DFT results

Task: estimate the scalar-relativistic CCSD(T) result for an isolated pair of neutral V and Nb atoms (lowest electronic state found, classical scattering by the repulsive part of the potential, by centre-of-mass energy) (remark: not checked against measurements; less sure, as one determinant describes the pair poorly).
Answer: diffusion cross-section Q⁽¹⁾ at E = 300 eV 2.35 Å², diffusion cross-section Q⁽¹⁾ at E = 1000 eV 1.33 Å² and diffusion cross-section Q⁽¹⁾ at E = 3000 eV 0.670 Å²

Task: estimate the scalar-relativistic r2SCAN result for the isolated neutral Ca–Ag diatomic system (lowest electronic state found, classical scattering by the repulsive part of the potential, by centre-of-mass energy) (remark: not checked against measurements).
Answer: diffusion cross-section Q⁽¹⁾ at E = 100 eV 4.06 Å², diffusion cross-section Q⁽¹⁾ at E = 300 eV 2.49 Å², diffusion cross-section Q⁽¹⁾ at E = 1000 eV 1.36 Å² and diffusion cross-section Q⁽¹⁾ at E = 3000 eV 0.683 Å²